Calculated properties

Ta8MoGa2Sn (P42/mmc), (213) surface by DFT (r2SCAN) => surface energy σ 2.1 J/m²
iron nickel boride (FeNiB2) (#31) by DFT (r2SCAN) => elastic shear modulus 143 GPa, E 359 GPa
copper zinc titanium telluride (Cu2ZnTiTe4) (#144), temperature: 900, doping: 19 by a constant relaxation time in r2SCAN with spin-orbit coupling => n-type Seebeck coefficient S (10¹⁹ cm⁻³, 900 K, CRTA) -554 μV K⁻¹, thermoelectric power from the band structure alone for 10¹⁹ holes/cm³ at 900 K 526 μV K⁻¹
MgSnAs2 (P-4m2) by r2SCAN+rVV10 => net magnetic moment μ 0.0 μB/atom
HfOS (#198) by r2SCAN+rVV10 => D_calc 8.28 g/cm3, energy relative to competing phases -19 meV per atom, atomization energy per atom 7.06 eV atom⁻¹
chalcopyrite MgSiP2 (#122) by r2SCANh => net magnetic moment μ 0.0 μB/atom
cesium bismuth telluride (Cs3BiTe3) (#198) by r2SCAN+rVV10 => E_form -1.0 eV atom⁻¹
Cu2SCl (#31), pair: Cl S by PET-MAD, in a cluster expansion on structures that the potential relaxed and DFT didn't (remark: not scaled to DFT) => antisite defect fraction xAS(1000 K) from a DFT-scaled MLFF cluster expansion 50 %, E_ord (MLIP-CE, scaled to DFT) 6 meV per atom
potassium tin selenide (K2Sn2Se3) (#199), (110) facet by DFT (r2SCAN) (remark: may be polar) => surface energy σ 0.3 J/m²
GaAlSbAs (#25), temperature: 300 by Boltzmann equation in PET-MAD, on a structure that the potential relaxed and DFT didn't => average κL at 300 K (MLIP, BTE) 20.73 W/(m K), MLIP-BTE lattice thermal conductivity κL in the best-conducting direction at 300 K 24.91 W/(m K), MLIP-BTE phonon thermal conductivity at 300 K, minimised over all directions 13.38 W/(m K), max-to-min anisotropy ratio of the phonon thermal conductivity at 300 K from BTE calculations with a machine-learned force field 1.86, MLIP-BTE average κ_lat at 300 K with no isotope scattering 21.00 W/(m K), average phonon linewidth as a percentage of frequency at 300 K from a BTE calculation with a machine learning potential (MLP) 0.46 %
strontium lead sulfide (Sr3PbS4) (#221), wavelength: 580, thickness: 500, diameter: 5, bias: 0, gap: HSE06, bands: semilocal by HSE06, with r2SCAN's spin-orbit correction => calculated bandgap of the photodiode absorber 0.78 eV
actinium tantalum oxide (AcTaO4) (#88) by hybrid DFT (HSE06) => calculated min. direct gap 6.58 eV
CsHf6(CN2)2F21 (C2/m) by r2SCANh => average volume per atom 16 Å^3/atom
Ho2Te3 (Fddd) by hybrid DFT (HSE06) (remark: 4f levels left out) => calculated min. direct gap 1.07 eV, bandgap calculated with spin–orbit coupling (SOC) 0.75 eV
AlSiCN (P3m1) by r2SCAN+rVV10 => net magnetic moment μ 0.0 μB/atom
molybdenum rhenium boride (MoRe2B6) (#63), element: B by DFT (r2SCAN) => average screening contribution to the B 1s shift -0.07 eV
copper manganese germanide (Cu2MnGe) (#139) by DFT (r2SCAN) => energy width of the hyperbolic regime 0.00 eV, chroma C* 4, CIELAB L* 81, a* (CIE 1976 L*a*b*) 3, color coordinate b* 3, minimum ħω_p over polarizations 6.13 eV
Mg3TiSn2N6 (Pmc21) by DFT (r2SCAN) => E_form -0.8 eV atom⁻¹
Be2Ge5N8 (#12) by hybrid DFT (HSE06) => κph at 300 K along the most thermally conductive direction, from the BTE at the HSE06 level 65.03 W/(m K)
Cd2SeS (#26) by DFT (r2SCAN) => average volume per atom 27 Å^3/atom
KAgZn2As2Se6 (I222), (010) surface by DFT (r2SCAN) => surface energy σ 0.4 J/m²
DyYbMg4Cd2 (P-4m2) by DFT (r2SCAN) => D_calc 5.84 g/cm3, energy relative to competing phases 9 meV per atom, density of states at the Fermi energy 0.37 per eV per atom
NaSnF3 (Pnma) by DFT (r2SCAN) => E_form -2.6 eV atom⁻¹
platinum chromium selenide (Pt2CrSe2) (#13) by r2SCAN+rVV10 => largest site-resolved magnetic moment 2.88 μ_B, μ0M 0.00 T, magnitude of the spin polarization at the Fermi level 0.00 %
yttrium copper sulfide (YCuS2) (#156) by HISS => calculated electronic band gap at the HISS level 2.80 eV, calculated HISS minimum direct gap minus fundamental gap 0.75 eV
potassium zinc aluminum phosphide (KZnAl2P3) (#40) by DFT (r2SCAN) => net magnetic moment μ 0.0 μB/atom
zinc indium tin phosphide (ZnIn2SnP4) (#111) by G0W0 from r2SCAN (with r2SCAN's spin-orbit coupling added) => calculated min. direct gap (G0W0, incl. SOC) 1.39 eV, calculated Eg,dir − Eg (G0W0+SOC) 0.04 eV
Ti-Ni-Be-Ga compound TiNi6Be2Ga3 (#99) by DFT (r2SCAN) => bulk modulus B 180 GPa
CSe2 (I-42d) by hybrid DFT (HSE06) => calculated min. direct gap 2.04 eV, D_calc 4.93 g/cm3, energy relative to competing phases 747 meV per atom
gallium sulfide (Ga3S4) (#227), spin-orbit: if heavy by anisotropic Eliashberg theory in r2SCAN => anisotropic Migdal–Eliashberg critical temperature Tc (r²SCAN, SOC-corrected where applicable) 1.7 K
strontium calcium tin oxide (SrCaSn2O6) (#26) by MPB, on r2SCAN with the gap of HSE06 => shortest anomalous-dispersion wavelength λ_min of a waveguide 647 nm
W-Re-Al compound W2Re2Al3 (#139) by DFT (r2SCAN) => net magnetic moment μ 0.0 μB/atom